CaCu5 (space group R32) / r²SCAN / V_zz(Ca) 0.53 ×10²¹ V/m² / EFG asymmetry parameter η at the Ca site 0.00 / magnitude of C_Q(Ca) 0.518 MHz / highest ν_NQR(Ca) 0.111 MHz
Ag10Si4O13 (space group P-1) / r²SCAN / bulk elastic modulus 73 GPa